First-principles data

GGA-PBE gives the (100) surface of CdZn2S3 in I-4m2 (5.9 Å film) an electron affinity of 3.90 eV.